Na2Bi2SO3 (Imm2); DFT (r2SCAN); crystallographic density D_x 5.604 g/cc; nearest-neighbor distance averaged over all atoms 2.330 Å; unit-cell edge length a 4.668 Å; unit cell dimension b 4.736 Å; c-axis lattice parameter 14.58 Å; S–neighbour distance averaged over the 6 closest atoms 3.014 Å
BaNbMnAs2 (I-4m2); PET-OMat-S (machine-learned potential) (remark: without LO-TO splitting); highest phonon wavenumber at q = 0 (without LO–TO splitting) 246 cm^-1
YSc5N6 (P-3m1), neutral Li interstitial, 36-atom cell; optB86b-vdW; electronic DOS in a window of about ±0.4 eV centered on the Fermi energy 0.072 states/eV per atom
hexagonal indium aluminum carbide InAl3C3 (P-6m2), neutral Al_{i} center, 28-atom cell; DFT-PBEsol; electronic DOS in a window of about ±0.4 eV centered on the Fermi energy 0.146 states/eV per atom
VNbS4 (P-6m2), Ru substituting for Nb, 1 in 4; rVV10; substitution energy 0.9 eV
cubic silver selenide AgSe3 (Im-3m); DFT-PBE; crystallographic density D_x 6.614 g/cc; nearest-neighbor distance averaged over all atoms 2.787 Å; unit-cell edge length a 5.573 Å; Se–neighbour distance averaged over the 6 closest atoms 2.787 Å
Hf5C2N3 (R-3m), (100) surface, 11.2 Å film; DFT (r2SCAN) (remark: doubtful: it includes the strain energy of another functional's geometry); surface energy 3.5 J m-2
(111)-oriented cubic intermetallic LaIn3 surface (Pm-3m), 11.1 Å film; DFT-PBEsol (remark: doubtful: it includes the strain energy of another functional's geometry); surface energy 0.8 J m-2
tetragonal zircon BiVO4 (I41/amd), (110) surface, 7.7 Å film; DFT-PBEsol; ionization energy 7.5 eV
rhombohedral KNbO3 (R3m), Ta substituting for Nb, 1 in 7; DFT (r2SCAN); substitution energy -0.6 eV
(010)-oriented B33 NiZr surface, 20.0 Å film; DFT (LDA); work function 3.9 eV
Ba3AlAs3 (Cmce), neutral As-on-Al antisite, 28-atom cell; DFT-PBE; average outward relaxation of the first-neighbor shell around the defect 0.121 Å; displacement d_max of the most displaced host atom 0.163 Å
tetragonal intermetallic ZrTi2Ga4 (I4/mmm), Nb_{Zr} center, 1 in 4; DFT (r2SCAN); electronic DOS in a window of about ±0.4 eV centered on the Fermi energy 0.584 states/eV per atom
In2GaAlSb3As (Pmm2); DFT-PBEsol; maximum zone-centre phonon frequency ω_max of the modelled cell 302.6 cm^-1; ΔH_mix relative to In2GaAlSb4 (Pmm2) and In2GaAlAs4 (Pmm2) 23.00 meV atom⁻¹
TaP (I41md), Nb substituting for Ta, 1 in 18; LAK (remark: doubtful: it includes the strain energy of another functional's geometry); substitution energy -0.2 eV
InGaSe2, sheet; hybrid DFT (HSE06) (remark: doubtful); ionization energy 6.3 eV
manganese zinc sulfide MnZnS2, (110)-oriented film, about 7 Å thick ({100} on the underlying cubic axes), with Ba for the outermost Mn; hybrid DFT (HSE06); magnetic moment 0.4 μB per atom
(11-20)-oriented trigonal Si3CGe2 surface (P3m1), 5.4 Å film; DFT-PBEsol; nearest-neighbor distance averaged over all atoms 2.156 Å; film thickness (nucleus to nucleus) 4.746 Å; shortest interatomic contact 1.824 Å
orthorhombic ordered Ge0.5Si0.5O2 (Cmmm), neutral V_{Si} center, 24-atom cell; DFT-PBE (remark: doubtful: the moment doesn't fit the electron count, so bands are partly filled on this k-mesh); total spin magnetic moment of the cell 3.66 μB; maximum spin magnetic moment on a single atom 0.423 μB
cubic Laves phase Cr2Nb, neutral V_{Nb} center, 24-atom cell; TPSS (remark: doubtful: the average over energy may be far from the value at the Fermi level itself, and can even change the other way); electronic DOS in a window of about ±0.4 eV centered on the Fermi energy 0.906 states/eV per atom
Cs3K3ZnSe4 (P63mc); rSCAN (remark: doubtful: it includes the strain energy of another functional's geometry); formation energy from the elements -1.2 eV/atom
cubic intermetallic BeFeCo2 (Fm-3m); DFT-PBEsol; crystallographic density D_x 7.752 g/cc; nearest-neighbor distance averaged over all atoms 2.334 Å; unit-cell edge length a 5.390 Å; Be–neighbour distance averaged over the 8 closest atoms 2.334 Å; Fe–neighbour distance averaged over the 8 closest atoms 2.334 Å
orthorhombic ordered Sn0.75Si0.125Ge0.125O2 (Pmmm); HSE06@PBE; calculated VBM–CBM gap 3.2 eV
monoclinic ordered Ta0.75Nb0.25NO (Cm), Mo_{Ta} center (site 1 of 3), 1 in 12; DFT (r2SCAN); calculated maximum gap around the Fermi energy 1.261 eV; calculated energy gap between occupied and unoccupied states 0.717 eV
Cd, (001)-oriented film, about 11 Å thick; SCAN; calculated VBM–CBM gap 0.0 eV
(110)-oriented zinc-blende AlP surface, 5.8 Å film; DFT-PBEsol; nearest-neighbor distance averaged over all atoms 2.342 Å; film thickness (nucleus to nucleus) 4.243 Å; shortest interatomic contact 2.324 Å
MoSSe, Cl substituting for Se in a sheet, 12.5% Cl; hybrid DFT (HSE06); ionization energy 5.0 eV
(110)-oriented tetragonal intermetallic CoNi2Cu2 surface (I4/mmm), 5.2 Å film; DFT-PBEsol; surface energy 2.4 J m-2
Zn2TeSe (P-4m2); DFT-PBEsol (remark: doubtful); one-third of the trace of the high-frequency dielectric tensor 8.393
(100)-oriented tetragonal intermetallic Pd3Cu surface (I4/mmm), 7.6 Å film; DFT-PBEsol; surface energy 1.9 J m-2
cubic Pa2SO3 (Pn-3m); DFT (LDA) (remark: doubtful: it includes the strain energy of another functional's geometry); ΔH_mix relative to PaO2 (Fm-3m) and PaS2 (Fm-3m) 459.8 meV atom⁻¹
trigonal Nb2CN (P-3m1); DFT-PBE; electronic DOS in a window of about ±0.4 eV centered on the Fermi energy 0.384 states/eV per atom